Compound & Case & Functional & Remark & Dipolar hyperfine constant T(¹⁸³W) (A∥ = A$_{iso}$ + 2T) [MHz] \\
\hline
monoclinic HfO$_2$ & W in an interstitial position, charge +3, spin 1/2, about C1 symmetry, nucleus: W with 7 O at 2.03 to 2.28 Å and 1 Hf at 2.52 Å, part of the defect and with the most spin & r2SCAN on HSE06 geometries & transition-metal guests' couplings missed their lab check; the orbital term is left out, and may be large; the isotropic part lacks core polarization; in a test radical the isotropic part was over 25% off the all-electron value & 24.3 \\